Calculated properties

Compound	Symmetry	System	Functional	Remark	Result
ordered Cd0.2Zn0.8O	I-4m2	copper substituting for zinc (site 1 of 2), 1 of 20 replaced	r2SCAN	-	total spin moment ms of the cell 1 Bohr magnetons; largest on-site spin moment 0.660 Bohr magnetons
CaP4(010) surface	P21/c	12.9 Å thin film	vdW-DF3-opt2	doubtful: it includes the strain energy of another functional's geometry	surface energy per unit area 0.91 J/m^2
KMoPO5Cl(100) surface	P4/nmm	6.4 Å thin film	r2SCAN+SOC	-	ionization potential 5.23 eV
Mg2Pt5Sb	Pbam	neutral helium in an interstitial position, 32-atom supercell, referenced to the pure elements	PBEsol	-	defect formation enthalpy ΔHf 3.31 eV
HfZr2N3	P21/m	-	TPSS	-	N(E) within ~0.4 eV of EF 0.315 states/eV per atom
InGaSe3	C2/m	-	rVV10	without LO-TO splitting	highest optical phonon frequency at Γ 248 cm⁻¹
Ta5VCr2	I4/mmm	-	PBEsol	-	cell volume per atom 15.5 Å3/atom
AgAl	Fmm2	Cu substituting for Ag (site 2 of 4), 1 in 12	r2SCAN	-	energy of substitution -0.13 eV